Cu_Pt in La6Ir2PtNi (R3) (1/4 substitution) was studied in HSE06, where its density of states within about 0.4 eV of the Fermi level equals 0.628 states/eV per atom.
Within r2SCAN+rVV10, the (311) L12 Pd3Cu surface (film thickness 11.5 Å) is found to have a work function of 4.93 eV.